DFT results

formula, case, method, remark, energy change on moving the solute from its most stable site in bulk Ru to this site (negative if bound) [eV]
"O_i at the asymmetric 70° GB (10 -6 -4 1)/(8 -6 -2 -9), hcp Ru", "137 sites prescreened with a machine-learned potential, this one at rank 130 from the most stable, 0.99 solute atoms per square nanometre", GGA-PBEsol, not checked against measurements, -0.19